Compound; System; Method; Remark; Result
amorphous SiOCN with 11 at.% H (Si40O40N18C10H14 model); reaction Si-N + H2O → Si-OH + H-N of one molecule with one Si-N bond, averaged over 3 representative bonds; r²SCAN on r²SCAN+rVV10 geometries; "barely checked against measurements; the glass is a bond-switching model; probably about 0.2 eV too low, to judge by coupled cluster on molecules; at some sites the attacked bond doesn't fully break; at some sites it includes a lasting rearrangement of the glass; at some sites a higher saddle may lie on the way"; transition-state energy (relative to the free gas and the empty glass) 1.61 eV
amorphous SiO2 with 4.1 OH per nm²; "reaction O-H* + HfI4 → O-HfI3* + HI at a full inhibitor layer of trimethoxy(propyl)silane (bound by Si(nPr)(OMe)3 + H* → SiC5H13O2* + CH4O; 2.8 per nm²), 1.45 nm² cell"; optB88-vdW//r²SCAN+rVV10; "not checked against measurements; one patch of a glass that a learned potential made; the slab has a lower form"; "transition-state energy (relative to the separated reactants) 1.31 eV; activation barrier (from the adsorbed state) 1.98 eV; shift of the transition-state energy by the inhibitor (inhibited less uninhibited surface, each at its best site) 2.17 eV; reaction energy (from the separated reactants to the adsorbed products) 1.30 eV; reaction energy (from the separated reactants to the separated products) 0.68 eV"
amorphous Ta2O5 with 4.7×10¹⁴ OH/cm²; "reaction O-H* + HfCl4 → O-HfCl3* + HCl at a full inhibitor layer of (dimethylamino)trimethylsilane (bound by SiMe3(NMe2) + H* → SiC3H9* + C2H7N; 3.9 per nm²), less one molecule per cell,, slab cell with a surface area of 1.27 nm²"; optB88-vdW//r²SCAN+rVV10; "not checked against measurements; one patch of a glass that a learned potential made; the slab has a lower form"; "transition-state energy (relative to the separated reactants) 0.09 eV; activation barrier (from the adsorbed state) 0.91 eV; shift of the transition-state energy by the inhibitor (inhibited less uninhibited surface, each at its best site) 1.42 eV; reaction energy (from the separated reactants to the adsorbed products) 0.01 eV; reaction energy (from the separated reactants to the separated products) -0.38 eV"
a-Si:H (10% H, H12Si108 cell); reaction Si-Si + H2O → Si-OH + H-Si of one molecule with one Si-Si bond, lowest-lying among such bonds considered; rev-vdW-DF2 on r²SCAN+rVV10 geometries; "barely checked against measurements; a learned potential made the glass; some cells of the glass have a lower form; probably about 0.2 eV too low, to judge by coupled cluster on molecules"; transition-state energy (relative to the free gas and the empty glass) 0.71 eV